Simulation summary

Within RPBE, cubic ruthenium metal (Fm-3m, No. 225) ((110) equi-biaxial tensile straining with free Poisson relaxation perpendicular to the plane) (remark: past the first instability in r2SCAN) is found to have a mean in-plane true stress (at 4% biaxial strain) of 20.7 GPa, a mean in-plane true stress (at 6% biaxial strain) of 27.9 GPa, a mean in-plane true stress (at 8% biaxial strain) of 33.2 GPa, a mean in-plane true stress (at 10% biaxial strain) of 36.8 GPa, a mean in-plane true stress (at 12% biaxial strain) of 39.0 GPa and a mean in-plane true stress (at 14% biaxial strain) of 40.0 GPa. Within r2SCAN-D4/SMD//B3LYP-D4, the aqueous oxidation of the Si-B bond of SiH2(OH)-BH3⁻ (a cluster model of boron-doped silicon) by H2O2 (+3 explicit H₂O, c(etchant) = 1 mol/L, stepwise oxidation, alternative to the most favorable path found) (remark: this method missed its lab check) is found to have a Gibbs energy barrier at 25 °C (largest rise from the reactants or any minimum reached first) of 114.4 kJ/mol. Within transition-state theory on rev-vdW-DF2//r2SCAN+rVV10, the reaction H2(g) + Cl* → H* + HCl(g) (exchange with a surface group; the molecule's H atom bonds to the surface group's Cl atom, and the rest of the molecule stays on the surface) at a surface In atom at the trench's edge on otherwise bare β2(2×4)-reconstructed InAs(001) surface (H bonded to a neighbouring As, A = 2.96 nm² per cell) (remark: not checked against measurements; the products lie above the transition state) is found to have a log10 of the rate of crossing the barrier in s⁻¹ (from the gas at 1 Torr, per free site, 400 °C) of -3.9, a log10 of the rate of crossing the barrier in s⁻¹ (from the gas at 1 Torr, per free site, 550 °C) of -2.6 and a log10 of the rate of crossing the barrier in s⁻¹ (from the gas at 1 Torr, per free site, 700 °C) of -1.7. Within ωB97M-V/SMD//B3LYP-D4 with no outer waters, the aqueous ligand substitution [WO(OH)₃(H₂O)₂] + H₄SiO₄ → [WO(H₃SiO₄)(OH)₂(H₂O)₂] + H₂O (ligand, in any protonation state: silicate) (remark: not checked against measurements, and ωB97M-V/SMD's mean absolute error on binding constants is 9.3 log units) is found to have a log10 of the equilibrium constant at 25 °C of 1.7 and a standard Gibbs energy of reaction at 25 °C of -9.5 kJ/mol.